## PtAg3Cu4 in Pmm2, substitutional Pd on the Cu site (Pd_Cu) (site 1 of 4), 6.25% Pd-doped
r²SCAN results
density of states within about 0.4 eV of the Fermi level: 0.280 states/eV per atom

## La2Ni2Zn (100) surface in Immm, 6.5 Å thick film
GGA-PBEsol results
surface energy: 1.1 J/m²

## VPd5 (100) surface in Cmmm, 3.8 Å thick film
GGA-PBEsol results
surface energy: 1.9 J/m²

## Ti3TaMo8 in Immm, Pb substituting for Mo (next to 9 Mo, 2 Ta and 3 Ti), 1 in 24
AM05 results
remark: doubtful: it includes the strain energy of another functional's geometry
substitution energy: 2.3 eV

## MoBr4 in C2/m, neutral Br-site vacancy (V_Br) (site 1 of 3), 30-atom supercell
LDA results
remark: doubtful: the moment doesn't fit the electron count, so bands are partly filled on this k-mesh
net spin moment of the cell: 5.524 μB
largest spin moment on one atom: 1.643 μB

## FeCoPt2 (100) surface in I4/mmm, 3.8 Å thick film
BEEF-vdW results
density of states within about 0.2 eV of the Fermi level: 0.979 states/eV per atom
spin polarisation near the Fermi level: -67.23 %
largest spin moment on one atom: 3.112 μB

## VMn2Al5 in I4/mmm, (100) surface, 5.7 Å film
r²SCAN results
remark: doubtful: it includes the strain energy of another functional's geometry
surface energy: 1.7 J/m²

## Hf2Ge in I4/mcm
HSE results
density of states within about 0.4 eV of the Fermi level: 0.277 states/eV per atom

## AuAgIn, (001) film, about 9 Å thick, with Sn for the outermost Au
mBEEF results
remark: doubtful
work function: 4.2 eV

## ZrBrCl, 2D form
HISS results
remark: doubtful
electron affinity: 2.8 eV

## Co3Ni8 (100) surface in C2/m, 11.3 Å thick film
PET-OMat-S (machine-learned potential) results
surface energy: 2.6 J/m²

## CdSn2As2 in R-3m
TPSS results
density of states within about 0.4 eV of the Fermi level: 0.298 states/eV per atom

## ordered In0.5Al0.5Se (001) surface in C2/c, 7.4 Å thick film
TASK results
ionization potential: 5.3 eV

## LiSnBr3 in Cmc2_1
r2SCAN+rVV10 results
lattice constant a: 4.315 Å
lattice constant b: 21.89 Å
lattice constant c: 6.598 Å
density: 3.893 g/cm³
mean distance to the nearest neighbour: 2.555 Å
mean spacing of the layers: 10.95 Å

## Na9Li6Mg in R3m, two dopants in close proximity
GGA-PBEsol results
remark: doubtful: the cells may differ in a second way, such as a distortion that only some of them made, so their differences needn't come from the stated change
interaction energy of the pair (negative for attraction): -0.346 eV

## Cs4RhO4 (010) surface in C2/m, 9.9 Å thick film
HSE results
largest spin moment on one atom: 1.521 μB

## CrB-type MnB (001) surface, 8.8 Å thick film
LDA results
net moment: 1.0 μB per atom

## hexagonal close-packed Al, Pb on a lattice site (Pb_Al), 1 out of 48
r2SCAN-L results
remark: doubtful: it includes the strain energy of another functional's geometry
substitution energy: 1.9 eV

## ordered PtS0.5Se1.25Te0.25 in P3m1
r2SCAN+D3(BJ) results
density of states within about 0.4 eV of the Fermi level: 0.248 states/eV per atom

## ordered Mg0.25Cd0.5Zn0.25Te in Pm, substitutional Al on the Zn site (Al_Zn), 1 out of 4
GGA-PBEsol results
lattice constant a: 7.832 Å
lattice constant b: 4.533 Å
lattice constant c: 7.829 Å
mean distance from the doped site to its 4 nearest neighbours: 2.708 Å
change in volume per atom: 1.308 %

## ordered In0.75Al0.25As in I-42m, substitutional S on the As site (S_As), 1 out of 16
SevenNet-l3i5 (machine-learned potential) results
substitution energy: -0.4 eV

## La8Ge5As in I-4, neutral C at an interstitial site (C_i), 28-atom host supercell, chemical potentials taken from the elemental phases
PET-MAD-S 1.6 (machine-learned potential) results
defect formation energy: 1.4 eV

## SrCuScN in P4/nmm
HSE results
density of states within about 0.4 eV of the Fermi level: 0.254 states/eV per atom

## Hg3STe2 (100) surface in Imm2, 6.7 Å thick film
HSE results
computed band gap: 1.5 eV